Calculated properties

| Crystal | Case | Theory | Remark | Result |
|---|---|---|---|---|
| clean Cu(111) | reaction C12H28NSi* + H2O → SiMe2(nOct)(NMe2) + OH* at a full inhibitor layer of (dimethylamino)dimethyl(octyl)silane (bound by SiMe2(nOct)(NMe2) → SiC12H28N* + ½ H2; 1.3 per nm²), 1.48 nm² cell, gas at 10 Pa | transition-state theory on optB88-vdW//r2SCAN+rVV10 | r2SCAN+rVV10 missed its lab check on layers' densities and losses | Ea,des of the gaseous product at 250 °C (Arrhenius) 1.85 eV; 250 °C desorption rate constant of the gaseous product, as log10(k/s⁻¹) 1.8 |
| clean TiN (100) facet | reaction [C3H4F3S]* + MoO2Cl2 → Cl* + [C3H4F3S]MoO2Cl at a full inhibitor layer of CF3C2H4SH (bound by CF3C2H4SH → C3H4SF3* + ½ H2; 5.6 per nm²), 1.78 nm² cell | optB88-vdW//r2SCAN+rVV10 | not checked against measurements; in the adsorbed product the ligand only bridges to the surface; other bonds change too | E(adsorbed products) − E(separated reactants) -0.35 eV |
| amorphous Al2O3 with 7.2 OH per nm² | reaction O-H* + Ru(dmpd)2 → O-Ru(dmpd)* + Hdmpd (Ru(dmpd)2 = bis(2,4-dimethylpentadienyl)ruthenium), 2.22 nm² cell | r2SCAN+rVV10 | this method missed its lab check on barriers; a lower path may exist; one patch of a glass that a learned potential made; the saddle may be that of another motion; the slab has a lower form | transition-state energy relative to the adsorbed state 1.26 eV; TS energy relative to separated reactants 0.09 eV |
| bare a-HfO2 | reaction [C6H5N]H* + HfCl4 → [C6H5N]HfCl3* + HCl at a full inhibitor layer of aniline (bound by aniline → C6H6N* + H*; 1.7 per nm²), less one molecule per cell,, 1.19 nm² cell | HSE06-D3(BJ)//r2SCAN+rVV10 | not checked against measurements; one patch of a glass that a learned potential made; the reference layer relaxed to a lower form | overall reaction energy, separated reactants to separated products -1.48 eV |
| a-Si3N4 slab terminated by NH2 (4.3 nm⁻²) and NH (4.3 nm⁻²) | bis(1-dimethylamino-2-propoxo)copper adsorbed, 2.33 nm² cell, gas at 10 Pa | transition-state theory on rev-vdW-DF2//r2SCAN+rVV10 | not checked against measurements; one patch of a glass that a learned potential made; the slab has a lower form | log10 of the equilibrium site occupancy (fraction of sites) by the intact molecule at 250 °C, neglecting reactions -4.3 |
| Cp2MoH2-exposed amorphous Ta2O5 (4.7 OH·nm⁻²) carrying O-MoH(C5H5)2* from reaction with O-H*, with H2 released | reaction MoH(C5H5)2* + H2 → MoH2(C5H5)2* + H* (with that H on an atom that held the fragment, and then MoC10H12 leaves to the gas), 1.27 nm² cell, gas at 10 Pa | transition-state theory on ωB97M-V//r2SCAN+rVV10 | not checked against measurements; a lower path may exist; one patch of a glass that a learned potential made; the precursor's own reaction is doubtful; the slab has a lower form | Arrhenius Ea of the reaction from the adsorbed state at 250 °C 1.11 eV; lg(k/s⁻¹) for the reaction starting from the adsorbed state, 250 °C 0.9; log10(k_rev/s⁻¹) at 250 °C 1.5; log10 of the reaction probability per surface collision at 250 °C -11.9 |
| buckled-dimer p(2×2) phase of the clean (100) face of germanium | reaction Ge2H6 → GeH3* + GeH3*, 1.28 nm² cell, gas at 10 Pa | transition-state theory on optB88-vdW//r2SCAN+rVV10 | r2SCAN+rVV10 missed its lab check on sticking probabilities; a lower path may exist; an approximate top, which may be no true saddle | Arrhenius Ea of the reaction from the adsorbed state at 250 °C 0.60 eV; lg(k/s⁻¹) for the reaction starting from the adsorbed state, 250 °C 6.4; log10(k_rev/s⁻¹) at 250 °C -4.9; log10 of the reaction probability per surface collision at 250 °C -4.6 |
| bare W(110) | reaction HfCl4 → HfCl3* + Cl* at a full inhibitor layer of (tert-butyl)(dimethylamino)dimethylsilane (bound by SiMe2(tBu)(NMe2) → SiC8H20N* + ½ H2; 2.0 per nm²), less one molecule per cell,, 1.48 nm² cell, gas at 10 Pa | transition-state theory on r2SCAN+rVV10 | not checked against measurements; the product can fall back, so it assumes a further step that takes 1 s; with estimated vibrations | log10(r_net / s⁻¹) per site at 150 °C, competing reactions neglected -4.0; log10(r_net / s⁻¹) per site at 250 °C, competing reactions neglected -3.1; log10(r_net / s⁻¹) per site at 350 °C, competing reactions neglected -2.5 |